Calculated properties

Crystal, Space group, Method, ΔE_f [eV/atom]
RbNaO, R-3m, r2SCAN meta-GGA, -1.21